First-principles data

| compound | space group | system | functional | remark | result |
|---|---|---|---|---|---|
| the Os-rich antiphase boundary on (2 1 0) with displacement vector 1/2[1 -1 1] in CsCl-type OsAl | - | - | LAK + Landauer transport | the same calculation in r2SCAN missed its lab check on pure metals' clean boundaries | specific resistance 1.91 fΩ m²; mean electron reflection probability 71.6 %; Landauer conductance per area 0.3748 ×10¹⁵ S/m² |
| In-Zn-O in the amorphous phase (In:Zn at. ratio 1:3) | - | O atom (bonded to 4 Zn; 3.45 Å from the defect) at an O vacancy holding one H (charge +1; as H on metal; the missing O was bonded to 4 Zn; nearest metals Zn at 1.7 Å, Zn at 2.0 Å, Zn at 2.4 Å, Zn at 2.6 Å and Zn at 3.4 Å) | HSE06 on r2SCAN geometries | such values missed their lab check; a learned potential made the glass; includes a lasting rearrangement of the glass | quadrupole coupling C_Q of ¹⁷O -2.10 MHz |
| platinum dialuminide | Fm-3m | (310) surface | RPBE//rev-vdW-DF2 | not checked against measurements | work function 4.2 eV |
| SiC | P63mc | Pb on Si's site at the quadruple Shockley stacking fault (4,4) on (0001), 4H polytype, Zhdanov numbers counted towards the Si face, charge 0 | PBEsol on rescaled r2SCAN geometries (VASP) | not checked against measurements | segregation energy (on the site nearest the fault plane, negative if bound, from the bulk's hexagonal site) -0.008 eV |
| W_Si at the (211) twin boundary in C11b WSi2 | - | one antisite atom per 0.85 nm² | PBEsol | not checked against measurements | Rice-Wang change in the work of separation per antisite atom (negative if embrittling) (antisite atom left where the cleavage finds it) 0.67 eV |
| amorphous multicomponent oxide with In, Ga and Zn cations in a mole ratio of 1:3:6 | - | In atom (bonded to 5 O; 3.93 Å from the defect) at an O vacancy (charge 0; the missing O was bonded to 1 Ga and 2 Zn; nearest metals Zn at 1.6 Å, Ga at 1.6 Å, Zn at 2.2 Å, Zn at 2.6 Å and Ga at 3.3 Å) | LAK on r2SCAN geometries | such values missed their lab check, which had only other elements; a learned potential made the glass | quadrupole coupling C_Q of ¹¹⁵In 147 MHz |
| monoclinic hafnium dioxide | - | Al_Hf-N_O pair, charge +1, spin 1/2, on the O site with 3 Hf at a mean 2.08 Å, about C1 symmetry, nucleus: O with 1 Al at 1.87 Å and 2 Hf at 2.07 to 2.10 Å, 2.47 Å from the atom with the most spin | r2SCAN on HSE06 geometries | this charge is never the stable one | quadrupole coupling eQVzz/h of ¹⁷O -1.54 MHz; net spin on the atom (in its Voronoi cell) 0.034 electrons |
| pristine (110) facet of Mo | - | ordered monolayer of the phosphonic acid C18H39O3P (R-PO(OH)2 → RPO3* + H2, R = octadecyl), 4.09 molecules per square nanometre, with 2 in the computational cell | BEEF-vdW on rev-vdW-DF2 geometries | not checked against measurements | reaction energy per molecule (from the uncoated surface and the gas, negative if favourable) -4.02 eV; work function of the uncoated surface 4.80 eV |
| the reaction SiF* → F* + Si* on Si-terminated hexagonal MoSi2(10-11) | - | - | harmonic transition-state theory on optB88-vdW//rev-vdW-DF2 | the same calculation in rev-vdW-DF2 missed its lab check on barriers | log10 of the forward rate constant in s⁻¹ (200 °C) 2.0; log10 of the forward rate constant in s⁻¹ (300 °C) 3.8; log10 of the forward rate constant in s⁻¹ (400 °C) 5.1; log10 of the backward rate constant in s⁻¹ (300 °C, per site at unit coverages) 4.5 |
| scandium trialuminide | Pm-3m | chemical (antisite) disorder, S_LRO = 0.90, versus 1 for the ordered crystal and 0 for random site occupancy | r2SCAN on PBEsol geometries | - | rough share of the projected density of states at the Fermi level (on Sc) 72 %; rough share of the projected density of states at the Fermi level (on Al) 28 % |
| surface reaction AlH(CH3)2I_ads + Cu_ads → AlH(CH3)I_ads + Cu(CH3)_ads on Al-terminated θ-CuAl2(001) | - | - | r2SCAN+rVV10//rev-vdW-DF2 | this method puts whole depositions too far uphill; the surface itself rearranges | reaction energy (each species adsorbed separately) -0.01 eV |
| aqueous cleavage of the Si-H bond of Si(OSiH3)3-H (a cluster model of silicon's native oxide) by HF with HCl | - | 3 more waters included explicitly, 1 mol dm⁻³ etchant with its components already associated, proceeds associatively | PBE0-D3(BJ)/SMD//B3LYP-D4 | this method missed its lab check; the change with temperature is unreliable | log10 of the Eyring rate per bond in s⁻¹ (80 °C, 1 mol/L of preassociated etchant) -2.9 |
| amorphous In-Zn oxide (In:Zn = 1:5) | - | O atom (bonded to 4 Zn; 3.43 Å from the defect) (the lower in coupling of 2 such) at an O vacancy (charge +2; the missing O was bonded to 4 Zn; nearest metals Zn at 1.9 Å, Zn at 2.0 Å, Zn at 2.1 Å, Zn at 2.5 Å and Zn at 2.9 Å) | HSE06 on r2SCAN geometries | such values missed their lab check; a learned potential made the glass | quadrupole coupling C_Q of ¹⁷O -1.89 MHz |
| low-density amorphous InGaZnO4 (5.53 g/cm³) | - | O atom (bonded to 3 Ga at 1.82 to 2.10 Å), defect-free, melt-quenched sample 1 | LAK on r2SCAN geometries | such values missed their lab check; a learned potential made the glass | quadrupole coupling C_Q of ¹⁷O 4.89 MHz |
| Al3Ni | Pnma | Al vacancy, site of multiplicity 4 and symmetry .m. | r2SCAN + dilute-defect thermodynamics with r2SCAN vibrations | this method missed its lab check on diffusion in compounds | log10 of the equilibrium concentration per lattice site at 400 °C (stoichiometric crystal) -10.7; log10 of the equilibrium concentration per lattice site at 400 °C (0.2 at.% excess Al) -12.4; log10 of the equilibrium concentration per lattice site at 400 °C (0.2 at.% excess Ni) -9.4 |
| a 2-atom Ir cluster on monolayer MoTe2 | - | unreacted with the surface | PBEsol | the same calculation in r2SCAN+rVV10 missed its lab check; rests on an intact structure that is metastable against reacting with the surface | energy of the heaped or upright form less the flat-lying form 0.68 eV |